Computed values

amorphous Si3N4 film surface with NH2 and NH site densities of 4.3 and 4.3 nm⁻², respectively, reaction N-H* + Mo(NMe2)4 → N-Mo(NMe2)3* + HNMe2 (Mo(NMe2)4 = tetrakis(dimethylamido)molybdenum), 1.16 nm² cell, gas at 10 Pa; transition-state theory on HSE06-D3(BJ)//r2SCAN+rVV10 (remark: r2SCAN+rVV10 missed its lab check on sticking probabilities; its edge-sharing tetrahedra may be unusually reactive; one patch of a glass that a learned potential made; the slab has a lower form); log10 of the reactive sticking coefficient at 250 °C -5.0
the reaction Ru(CH2C(CH)CH2)(CO)3* → Ru(CO)3* + CH2C(CH)CH2* on Al-terminated RuAl(100); rev-vdW-DF2 (remark: this method missed its lab check); reaction barrier measured from the adsorbed reactant 0.45 eV
amorphous HfO2 with 6.7 OH per nm², reaction O-H* + HfCpCl3 → O-Hf(C5H5)Cl2* + HCl (HfCpCl3 = trichloro(cyclopentadienyl)hafnium) at a full inhibitor layer of bis(dimethylamino)dimethylsilane (bound by SiMe2(NMe2)2 + H* → SiC4H12N* + C2H7N; 1.7 per nm²), less one molecule per cell,, 1.19 nm² cell, gas at 10 Pa; transition-state theory on rev-vdW-DF2//r2SCAN+rVV10 (remark: not checked against measurements; from a constrained structure, not a true saddle; one patch of a glass that a learned potential made; the separated products may be too high; with estimated vibrations); log10 of the site-normalized net reaction rate in s⁻¹ at 150 °C, with competing channels neglected 3.4; log10 of the site-normalized net reaction rate in s⁻¹ at 250 °C, with competing channels neglected 2.2; log10 of the site-normalized net reaction rate in s⁻¹ at 350 °C, with competing channels neglected 1.4
single gas-phase pair of neutral Cl and Sn atoms, lowest electronic state found, relative to the separate atoms; scalar-relativistic CCSD(T) (remark: not checked against measurements); interaction energy at a separation of 1.6 Å 9.059 eV; interaction energy at a separation of 1.8 Å 1.081 eV; interaction energy at a separation of 2 Å -2.320 eV; interaction energy at a separation of 2.2 Å -3.548 eV
α-cristobalite SiO2(101) with 4.9 Q³ silanols/nm², Se atom (in C6H17HfN2Se; bonded to H and Hf; accepting an H bond from O) of the adsorbed product of the step O-Hf(NEtMe)3* + H2Se → O-Hf(NEtMe)2(SeH)* + HNEtMe (earlier: Hf(NEtMe)4 binds at O-H and loses NEtMe as HNEtMe), coverage 0.61 per nm²; HSE06 ΔSCF on r2SCAN+rVV10 geometries (remark: its lab check passed, but had no case like this; its calibration, in a metal, may not carry over; the product may have lower forms); BE(Se 3d5/2) relative to E_vac of the surface prior to adsorption (single-line experimental calibration) 60.00 eV
near-interface W_In after H addition in a stack of amorphous Al2O3 on (001)-oriented bixbyite In2O3, 0.9 Å into the bixbyite In2O3 from interface 1; HSE (remark: one site in one model; the passivant doesn't stay bonded at the defect; its depth differs with its charge); total spin magnetisation in charge state +4 0.00 μB
N2* → 2 N* on NH-precovered Ir(111) (7.8 NH/nm²), 1.03 nm² cell; rev-vdW-DF2 (remark: the layer rearranges into a higher form than its reference, and a lower one may exist); breaking N–N bond length in the transition state 1.89 angstrom; modulus of the imaginary harmonic frequency of the transition structure on a rigid slab 565 cm-1; net charge on the adsorbate at the saddle point (Bader partitioning) -1.17 e; ZPE correction to the forward barrier -0.08 eV
a-InGaZnO4, O atom (bonded to 1 In and 2 Ga; 3.89 Å from the defect) at interstitial H (charge +1; as a hydroxyl; nearest metals Ga at 2.4 Å, Zn at 2.4 Å, Zn at 2.5 Å, Zn at 2.8 Å and Ga at 2.9 Å); LAK on r2SCAN geometries (remark: such values missed their lab check; a learned potential made the glass); ¹⁷O C_Q -3.87 MHz
bare Cu(111), reaction TaCl5 → TaCl4* + Cl*, 0.88 nm² cell; r2SCAN+rVV10 (remark: not checked against measurements); ΔE, separated reactants → adsorbed products, annealed surface -2.05 eV
an O vacancy with added NH near the interface of amorphous HfO2 on amorphous InGaZn4O7, 0.6 Å into the amorphous InGaZn4O7 from interface 1; r²SCAN (remark: one site in one model; a nearby site is lower; a lower state of another sort isn't counted; includes a wider rearrangement of the stack; a lower structure may be missing; not checked against measurements); passivation reaction energy (negative if exothermic) exchanging atoms with N2 molecules and H2 molecules, Fermi level at mid-gap of amorphous InGaZn4O7 0.54 eV; passivation energy by reaction with NH3 and release of H2, negative if exothermic, Fermi level at midgap of amorphous InGaZn4O7 1.53 eV
amorphous In-Zn oxide (In:Zn = 1:2), Zn atom (bonded to 4 O; 2.51 Å from the defect) at an O vacancy holding two H (charge +2; as one H on metal and a hydroxyl; the missing O was bonded to 2 In and 2 Zn; nearest metals Zn at 1.9 Å, In at 2.0 Å, In at 2.3 Å, Zn at 3.0 Å and Zn at 3.5 Å); LAK on r2SCAN geometries (remark: such values missed their lab check; a learned potential made the glass); nuclear quadrupole coupling constant C_Q of ⁶⁷Zn -22.8 MHz
amorphous hydrogenated silicon carbonitride (a-SiCN:H) containing 21 at.% hydrogen (Si46N32C26H28 model), reaction Si-C + HF → Si-F + H-C of one molecule with one Si-C bond, at one 1.96 Å bond picked for a low transition state, with the attacked Si bonded to 1 N and 3 C, and the leaving C to 4 Si at angles of 85°, 110° and 132° to the bond; transition-state theory on r2SCAN+rVV10 (remark: not checked against measurements; the glass is a bond-switching model; this glass's gap and easiest reactions may be those of defects; no tunnelling or back reaction); log10 of the rate constant in s⁻¹ from the pre-reaction complex at 400 °C 6.1; log10 of the reaction rate per bond in s⁻¹ at 400 °C, in equilibrium with the gas at 1 bar 4.5; log10 of the rate constant in s⁻¹ from the pre-reaction complex at 900 °C 9.0; log10 of the reaction rate per bond in s⁻¹ at 900 °C, in equilibrium with the gas at 1 bar 5.1
the reaction Al(CH3)2Cl* + TiF4* → Al(CH3)2ClF* + TiF3* on Al-terminated Al3Ti(110); rev-vdW-DF2 (remark: this method missed its lab check; an adsorbate has partly split; only an estimate, as no saddle converged); E_act vs. separately adsorbed reactants 1.01 eV
Al3Os2 in I4/mmm, off-center Cl on Os's site; PBEsol + defect scattering theory (remark: not checked against measurements; spin-orbit coupling would change it); direction-averaged residual resistivity per atomic percent in the dilute limit 60.1 μΩ cm per at.%
single gas-phase pair of neutral Mn and Ni atoms, lowest electronic state found, relative to the separate atoms; scalar-relativistic Hartree-Fock (remark: not checked against measurements); interaction energy at a separation of 0.25 Å 7582.8 eV; interaction energy at a separation of 0.3 Å 4891.6 eV; interaction energy at a separation of 0.35 Å 3331.6 eV; interaction energy at a separation of 0.4 Å 2367.1 eV; interaction energy at a separation of 0.45 Å 1637.7 eV; interaction energy at a separation of 0.5 Å 1140.2 eV
reaction in water from reactants Si(CH3)(OSiH3)3 and H3PO4 to products CH4 and Si(OSiH3)3(OP(O)(OH)2), undissociated molecules at 1 mol/L in pure water, no explicit solvent; ωB97M-V/C-PCM//B3LYP-D4 (remark: checked against only a few measurements); ΔG_rxn at 25 °C -92.3 kJ/mol
interstitial F in amorphous In-Ga-Zn-O with an In:Ga:Zn atomic ratio of 2:1:3, at a site where it rests at charge -1 as a fluoride ion, with F bonded to Ga at 1.89 Å, Ga at 2.12 Å, Fermi level at the conduction band minimum, against ½F2; HISS (remark: a learned potential made the glass; not checked against measurements; one site in one model); formation energy in charge state -1 -3.58 eV
amorphous 5:1:3 indium-gallium-zinc oxide, metal with a share of the trapped electrons at an O vacancy (charge 0); r²SCAN (remark: such values missed their lab check, which had only other elements; a learned potential made the glass; some sites may ionize in a larger cell; some sites aren't minima in HSE06); mean abs(C_Q) of ¹¹⁵In bonded to 5 O (6 sites) 175 MHz
zinc oxide (ZnO), sulfur at the oxygen position, neutral, 1e20 defects/cm³, averaged over directions; HSE06 (partly with r2SCAN force constants) + T-matrix and Boltzmann transport (remark: the same calculation in r2SCAN missed its lab check); lattice contribution to the thermal conductivity at 200 K 70.3 W m-1 K-1; lattice contribution to the thermal conductivity at 400 K 31.7 W m-1 K-1; lattice contribution to the thermal conductivity at 600 K 19.8 W m-1 K-1
bare (110)-oriented molybdenum surface, C atom (bonded to H and 2 C, and to 2 Mo of the surface) of intact adsorbed aniline, coverage 0.89 per nm²; r2SCAN ΔSCF on r2SCAN+rVV10 geometries (remark: not checked against measurements); C 1s binding energy shift vs. gaseous aniline (reference C bonded to H and 2 C, bond lengths to non-H atoms 1.39 and 1.39 Å) after adding the work function of the surface without the adsorbate -0.84 eV; initial-state part of the C 1s shift (relative to C bonded to H and 2 C in gaseous aniline, 1.39 and 1.39 Å from its heavy neighbours, after adding the adsorbate-free surface's work function) 2.16 eV; final-state (screening) part of the C 1s shift (relative to C bonded to H and 2 C in gaseous aniline, 1.39 and 1.39 Å from its heavy neighbours, after adding the adsorbate-free surface's work function) -3.00 eV
e + AsOCl2 → Cl + AsOCl+ + 2e (dissociative ionization, gas phase); CCSD(T)//ωB97X-D3(BJ) (remark: not checked against measurements); 0 K thermochemical threshold energy 12.00 eV
gaseous ZnCl(AsH3), name: (arsine)chlorozinc; ωB97M-V//ωB97X-D3(BJ) (remark: not checked against measurements); AIE 6.25 eV
dissociation of cyclic CH(SiH)CHCHCHCH* into (Cp)* + SiH* on Si-terminated NbSi2(10-12); optB88-vdW//rev-vdW-DF2 (remark: not checked against measurements); surface reaction energy ΔE, each adsorbate in its own cell -0.16 eV
gallium arsenide (GaAs), copper at the gallium position, charge -2, no free-carrier scattering, 1e20 defects/cm³, 300 K, relaxation-time approximation; HSE06 (partly with r2SCAN force constants) + T-matrix and Boltzmann transport (remark: the same calculation in r2SCAN missed its lab check on dopants that give free carriers; the defect's scattering is probably a little low; the change in the bonds probably reaches beyond the atoms calculated); phonon frequency at 50% thermal conductivity accumulation 1.6 THz; phonon mean free path at 50% cumulative thermal conductivity 230 nm
Ta(HCl)(NH)Cl2 adsorbed on (10-11)-oriented ε-TaN terminated by nitrogen atoms; rev-vdW-DF2 (remark: some starts fell apart, so it may be short-lived); sum of net atomic Bader charges over the adsorbate -0.62 e; Δφ on adsorption at 1.12 nm² per adsorbate -0.38 eV; top harmonic vibrational frequency of the adsorbed species 3314 cm-1
Si(100)-(2×1), with one NH2 and one H on each dimer, and every NH2 on the same side of the row, reaction N-H* + HfCl4 → N-HfCl3* + HCl (first ligand exchange), 1.18 nm² cell; HSE06-D3(BJ)//r2SCAN+rVV10 (remark: not checked against measurements); adsorption energy of the reactant before it reacts (negative values mean binding) -1.98 eV; ΔE_rxn from the separated reactants to the separated products 0.28 eV; reaction energy at the most stable site found, from separated reactants to separated products -0.28 eV; ΔE_rxn from the separated reactants to the adsorbed products, prior to desorption -0.91 eV; product desorption energy 1.19 eV
amorphous 3:2:1 indium-gallium-zinc oxide, O atom (bonded to 3 In and 1 Ga; 3.37 Å from the defect) at an O vacancy (charge +2; the missing O was bonded to 3 In and 1 Ga; nearest metals In at 2.1 Å, In at 2.5 Å, In at 2.5 Å, Ga at 2.8 Å and Ga at 3.7 Å); r²SCAN (remark: such values missed their lab check; a learned potential made the glass); ¹⁷O C_Q 1.72 MHz; η_Q 0.85
O(2×2)/Ru(0001) surface with hcp-site O at 1/4 ML coverage, N atom (in C4H12N2Si; bonded to 2 C and Si) of reacted SiH2(NMe2)2 (split into C4H12N2Si (on O and Ru) and 2 × H (on Ru)), coverage 0.99 per nm²; r2SCAN ΔSCF on r2SCAN+rVV10 geometries (remark: not checked against measurements; other products may be lower); core-level N 1s binding-energy shift (relative to N bonded to 2 C and Si in gaseous SiH2(NMe2)2, after adding the adsorbate-free surface's work function) -0.75 eV; initial-state part of the N 1s shift (relative to N bonded to 2 C and Si in gaseous SiH2(NMe2)2, after adding the adsorbate-free surface's work function) 1.14 eV; final-state (screening) part of the N 1s shift (relative to N bonded to 2 C and Si in gaseous SiH2(NMe2)2, after adding the adsorbate-free surface's work function) -1.89 eV
amorphous 4:1:1 indium-gallium-zinc oxide, O atom (bonded to 3 In and 1 Zn at 2.11 to 2.42 Å), defect-free, quenched sample 4; LAK on r2SCAN geometries (remark: such values missed their lab check; a learned potential made the glass); ¹⁷O C_Q 4.10 MHz
V_O near the a-Al2O3/a-In3GaZn2O8 interface, 0.4 Å into the amorphous Al2O3 from interface 1, total charge 0, reaction: the O vacancy + H2 → 2 H on its cations; HISS (remark: one path at one site in one model; may include a change elsewhere in the stack; not checked against measurements); final-state energy on the reaction path, measured from the unreacted neutral site and isolated H2 -0.81 eV
LaScO3 crystallized in a perovskite lattice, (001) film at +1% biaxial strain, space group P21/m, pseudocubic axes a ≤ b; DFT-LDA (remark: not checked against measurements); unit-cell dimension a 4.033 angstrom; lattice parameter b 4.033 angstrom; c-axis lattice constant 3.966 angstrom; V_f.u. 64.48 Å3; mean octahedron–anion–octahedron bond angle 148.3 °; maximum absolute deviation of the lattice angles α, β, γ from 90° 1.2 °
vacuum-separated ZrO2 (100) slab containing 2 cation planes and constructed from the non-centrosymmetric orthorhombic structure (space group Pca2_1), polar axis c, with 2 H2O taken up on each face per 26 Å² cell; r2SCAN+rVV10 (remark: this method missed its lab check); E_surf (mean of both faces, relative to the crystal and free H2O at 0 K) -0.10 J m⁻²